DFT results

Formula & Case & Functional & Remark & Binding-energy shift ΔE_B of the Cr 2p3/2 level from that of Cr bound to 2 O and 2 Cl in gaseous CrO2Cl2 [eV] & Final-state component of the Cr 2p3/2 CLS vs Cr bonded to 2 O and 2 Cl in CrO2Cl2(g) [eV] \\
\hline
(101) face of alpha-cristobalite SiO2 carrying 4.9 hydroxyls per square nanometre as single silanols & Cr atom (in CrHO3; bonded to 3 O, and to O of the surface) of the adsorbed product of the step O-CrO2Cl* + H2O → O-CrO2(OH)* + HCl (earlier: CrO2Cl2 binds at O-H and loses Cl as HCl), coverage 0.61 per nm² & r2SCAN ΔSCF on r2SCAN+rVV10 geometries & not checked against measurements; the product may have lower forms; less sure, as electrons probably drifted into a level that the hole pulls down; less sure for a transition metal in a compound & -1.00 & -0.63 \\